First-principles data

Compound & Symmetry & System & Functional & Result & expt. \\
\hline
Y$_7$In$_3$O$_2$ & I4/mmm & - & r2SCAN & heat of formation -1.41 eV atom⁻¹ & - \\
Zn$_2$PN$_3$ & Cmc2$_1$ & - & r2SCAN & density ρ 5.40 g/cm^3; decomposition energy (negative if stable) -202 meV/atom; cohesion energy 3.98 eV atom⁻¹ & - \\
GdTa$_3$O$_9$ & P2$_1$/m & Ag$_\text{i}$ & r2SCAN & partial atomic volume of a single added Ag atom 13.2 Å^3; change in total magnetization of the cell upon insertion of one Ag atom 0.20 μ_B & - \\
Ni$_{15}$VSi$_8$O$_{32}$ & R$\bar{3}$m & - & r²SCAN+U & heat of formation -2.08 eV atom⁻¹ & - \\
ordered KTa$_{0.5}$Nb$_{0.5}$O$_2$ & Pmma & - & r²SCAN+rVV10 & modulus of rigidity 104 GPa; modulus of elasticity in tension 257 GPa & - \\
AgHgZnGaSe4 & I-4 & - & r²SCAN+rVV10 & total magnetic moment per atom 0.00 μB/atom & - \\
La2Sn2O7 & Fd-3m & - & HSE06 & calculated minimum direct band gap 4.48 eV; calculated electronic band gap E$_g$ with SOC included 4.46 eV; density ρ 6.80 g/cm^3; decomposition energy (negative if stable) -112 meV/atom & optical gap 3.93 eV (cubic, hydrothermal powder, 13 nm crystallites, from absorption edge, UV-vis diffuse reflectance), band gap 4.3 eV (pyrochlore) \\
Sc$_3$Cu$_4$Au & P4/mmm & - & r2SCAN & modulus of rigidity 39 GPa; modulus of elasticity in tension 104 GPa & - \\